- uncovered (111) face of iridium, Ir atom (bonded to 5 C, and to 3 Ir of the surface) of intact adsorbed (1,5-cyclooctadiene)(ethylcyclopentadienyl)iridium, adsorbate coverage of 0.63 per nm²: r²SCAN ΔSCF on r²SCAN+rVV10 geometries (remark: not checked against measurements; partly dissociated, with a bond stretched by over 18%; less sure for a transition metal in a compound) core-level Ir 4f7/2 binding-energy shift (relative to Ir bonded to 9 C in gaseous Ir(EtCp)(cod), after adding the adsorbate-free surface's work function) -0.15 eV, initial-state part of the Ir 4f7/2 shift (relative to Ir bonded to 9 C in gaseous Ir(EtCp)(cod), after adding the adsorbate-free surface's work function) 2.46 eV, final-state (screening) part of the Ir 4f7/2 shift (relative to Ir bonded to 9 C in gaseous Ir(EtCp)(cod), after adding the adsorbate-free surface's work function) -2.61 eV